{"formula": "MnSb2", "sg": "I4/mcm", "xc": "HSEsol", "magnetic moment [μB/atom]": 1.25}
{"formula": "WRuCoNi", "sg": "Pmmm", "xc": "r2SCAN+rVV10", "magnetic moment [μB/atom]": 0.28}
{"formula": "Ba2FeSbO6", "sg": "Fm-3m", "xc": "HSE", "remark": "not the ground state", "magnetic moment [μB/atom]": 0.50}
{"formula": "Ta2CrMn2Fe", "sg": "C2/m", "xc": "r²SCAN", "remark": "doubtful", "magnetic moment [μB/atom]": 0.79}
{"formula": "CaCuF6", "sg": "R-3", "case": "+0.8% biaxial strain in the (0001) plane", "xc": "r2SCAN+D3(BJ)-ATM", "magnetic moment [μB/atom]": 0.12}
{"formula": "Sr3Mg2CoO6", "sg": "C2", "xc": "SCAN+rVV10", "magnetic moment [μB/atom]": 0.25}
{"formula": "FeGa2S4 (iron thiogallate)", "sg": "P-42m", "xc": "SCAN+rVV10", "remark": "not the ground state", "magnetic moment [μB/atom]": 0.57}
{"formula": "CrCu3", "sg": "Pm-3m", "xc": "rMGGAC", "remark": "not the ground state", "magnetic moment [μB/atom]": 1.11}
{"formula": "CrMoPt8", "sg": "P4/m", "xc": "WC", "magnetic moment [μB/atom]": 0.17}
{"formula": "CaMn2Sn2", "sg": "I4/mmm", "xc": "LDA", "magnetic moment [μB/atom]": 0.00}
{"formula": "MnNiCu2", "sg": "I4/mmm", "xc": "HISS", "magnetic moment [μB/atom]": 1.25}
{"formula": "Ba2RuInO6", "sg": "Fm-3m", "case": "+1.5% biaxial strain in the (111) plane", "xc": "GGA-PBEsol", "remark": "not the ground state", "magnetic moment [μB/atom]": 0.30}